Q: What does DFT-LDA give for orthorhombic TiZr₃O₈ in No. 25?
A: The formation energy from the elements is -3.72 eV/atom.

Q: What does DFT (PBEsol) give for rhombohedral MoHfCN in No. 160?
A: The formation energy from the elements is -0.89 eV/atom.

Q: What does MACE-MPA-0+D3(BJ) (machine-learned potential) give for hexagonal Cs₂Zn₃N₂Te in No. 191?
A: The formation energy from the elements is -0.13 eV/atom.

Task: estimate the r2SCAN meta-GGA result for ScAs in P63/mmc (started as wurtzite).
Answer: formation energy from the elements -1.40 eV/atom
As measured, ScAs (NaCl structure, Fm-3m) has a formation enthalpy of -1.41 eV/atom.

Q: What does DFT (PBEsol) give for rhombohedral AgNiSbCl in No. 160?
A: The formation energy from the elements is -0.10 eV/atom.

Q: What does PET-OMat-S (machine-learned potential) give for FeMoPSb in Pm?
A: The formation energy from the elements is -0.14 eV/atom.

Task: estimate the DFT (PBE) result for orthorhombic Ba₂SrTi₃O₉ in No. 65 (remark: doubtful: it includes the strain energy of another functional's geometry).
Answer: formation energy from the elements -3.09 eV/atom

Task: estimate the DFT (PBEsol) result for rhombohedral TaAlW₅Mo in No. 160.
Answer: formation energy from the elements 0.02 eV/atom

Q: What does optB88-vdW give for CaBSnN in P4/nmm?
A: The formation energy from the elements is -0.58 eV/atom.

Task: estimate the r2SCAN meta-GGA result for orthorhombic BAlPSb in No. 25 (remark: doubtful: it includes the strain energy of another functional's geometry).
Answer: formation energy from the elements 0.05 eV/atom

Q: What does rev-vdW-DF2 give for orthorhombic Au₈S in No. 71 (remark: doubtful: it includes the strain energy of another functional's geometry)?
A: The formation energy from the elements is 0.26 eV/atom.

Task: estimate the rVV10 result for a two-dimensional crystal of GeSb₂Se₂Te₂.
Answer: formation energy from the elements -0.09 eV/atom

Q: What does DFT (PBE) give for tetragonal NdNi₉In₂ in No. 127?
A: The formation energy from the elements is -0.21 eV/atom.

Task: estimate the SevenNet-l3i5 (machine-learned potential) result for tetragonal Zr₃GeO₈ in No. 123.
Answer: formation energy from the elements -2.68 eV/atom

Q: What does DFT (PBEsol) give for a two-dimensional crystal of Bi₂InSb₃Se₉?
A: The formation energy from the elements is -0.32 eV/atom.

Q: What does DFT (PBE) give for tetragonal HfTiS₄ in No. 141?
A: The formation energy from the elements is -1.22 eV/atom.

Q: What does rVV10 give for GeGa2Sb2Te7 in P3m1?
A: The formation energy from the elements is -0.12 eV/atom.

Task: estimate the DFT (PBEsol) result for orthorhombic PdAg₇ in No. 25.
Answer: formation energy from the elements -0.01 eV/atom

Q: What does PBE+D3(BJ) give for monoclinic Sn₄S₅Se₃ in No. 8 (Cm ordering, 46% unlike pairs)?
A: The formation energy from the elements is -0.46 eV/atom.

Task: estimate the rVV10 result for Sn3Se4Te2 in P3m1.
Answer: formation energy from the elements -0.20 eV/atom

Task: estimate the r2SCAN meta-GGA result for monoclinic MgZnSe₂ in No. 8 (remark: doubtful: it includes the strain energy of another functional's geometry).
Answer: formation energy from the elements -1.14 eV/atom

Q: What does MACE-MPA-0 (machine-learned potential) give for Pt3CoGeSi3 in Pm?
A: The formation energy from the elements is -0.60 eV/atom.

Q: What does SevenNet-l3i5 (machine-learned potential) give for orthorhombic VGeAl in No. 43?
A: The formation energy from the elements is -0.31 eV/atom.

Task: estimate the PET-MAD-S 1.6 (machine-learned potential) result for trigonal Y₂InN₃ in No. 164.
Answer: formation energy from the elements -1.32 eV/atom